Calculations on a W atom (bonded to 4 N, and to Ru of the surface) of intact adsorbed W(NtBu)2(NMe2)2 on bare Ru(0001) (coverage 0.63 per nm²) with r2SCAN+rVV10 (remark: partly dissociated, with a bond stretched by over 18%; at best metastable, as a reacted form is lower) yield a smallest bonded W–N distance of 1.90 Å, a longest W-N bond distance of 2.36 Å, a W–Ru bond length to the surface of 2.35 Å and a height h above the top non-H atom of the adsorbate-free slab of 2.1 Å.